DFT results

Formula; Space group; Case; Functional; Remark; net magnetic moment of the simulation cell (spin only) [μB]; Largest local magnetic moment (spin contribution) [μB]
AlSb; I-4m2; neutral V_Al, under +1.6% of biaxial strain in the (001) plane, 54-atom cell; r2SCAN+rVV10; doubtful: the moment doesn't fit the electron count, so bands are partly filled on this k-mesh; 0.752; 0.056
Al2NP; R3m; Ge_P, 25% Ge; WC; doubtful; 0.001; 0.000
In5GaAs5Sb; P3m1; neutral In vacancy (site 1 of 5), 48-atom cell; WC; doubtful: the moment doesn't fit the electron count, so bands are partly filled on this k-mesh; 0.727; 0.088
Hf2TiS6; P-3m1; In substituting for Hf, 25% In; rev-vdW-DF2; doubtful; 0.162; 0.040
AgHF2; R-3m; neutral Ag vacancy, 52-atom cell; PBE+D3(BJ); -; 0.995; 0.079
SnPtS2Te2; Cm; Br_Te (site 3 of 3), 1 in 8; SCAN; doubtful; 0.222; 0.062
ScGa2AlO6; R3; Mg_Sc, 1 in 4; DFT (PBE); -; 0.964; 0.056
LiCr3O8; Pnnm; neutral O vacancy (site 1 of 3), 48-atom cell; r2SCAN+rVV10; not the ground state; 14; 2.290